compound & space group & functional & remark & magnetic moment [μ_B/atom] \\
\hline
rhombohedral SiAs$_{2}$Te$_{4}$ & R$\bar{3}$m & HSE06+D3 & - & 0.0 \\
orthorhombic ScTbS$_{3}$ & Pnma & r2SCAN+rVV10 & 4f moments left out & 0.0 \\
SrLa2BeO5 & Pna21 & HSE06 & - & 0.0 \\
orthorhombic Sn$_{2}$MgO$_{5}$ & Cmcm & HSE06+D3 & - & 0.0 \\